Simulation summary

We ran PBEsol on Cu substituting for Ni in MnNiN2 (space group I-42d) (1 in 8) and found that its substitution energy is 0.69 eV.
We ran r2SCAN+rVV10 on gold on the germanium site in hafnium germanate (space group I41/a) (1 in 4) (remark: doubtful: it includes the strain energy of another functional's geometry) and found that its substitution energy is 7.59 eV.